Sr2CoB2O6 [C2/m], +3% biaxial strain in the (001) plane
functional: hybrid DFT (HSE06)
magnetization M: 0.27 μB per atom